DFT results

## alpha-magnesium sesquicarbide, -2% biaxial strain in the (001) plane
HSE06 results
calculated lowest direct bandgap: 3.827 eV
mh* (harmonic average over directions): 1.205 m_e
strain energy Es: 6.554 meV per atom
average in-plane stress (tensile positive): -4.104 GPa

## LaHO2 (P21/m)
HISS results
calculated bandgap energy: 6.2 eV

## ZrTi₅S₈ (Cmmm)
OFR2 results
volume per atom: 17 Å³ per atom

## Pt2B (P4/mmm)
PET-OMat-S (machine-learned potential) results
Hill-averaged shear modulus GH: 62.56 GPa
Young's modulus (Voigt–Reuss–Hill average): 173.1 GPa
highest Γ-point phonon frequency of the simulation cell: 266.1 cm⁻¹
νH: 0.383

## chalcopyrite cadmium silicon phosphide, +1.5% biaxial strain in the (001) plane
HSE06 results
CBM effective mass: 0.34 m_e

## AgNaIn₂Te₄ (I4̄2m)
GW (G₀W₀@r²SCAN) results
calculated lowest direct bandgap: 1.210 eV

## MgCdSe₂ (R3m)
PET-OMat-S+D3(BJ) (machine-learned potential) results
volume per atom: 27 Å³ per atom

## AgNa2VSe4 (I-42m)
PBEsol results
volume per atom: 24 Å³ per atom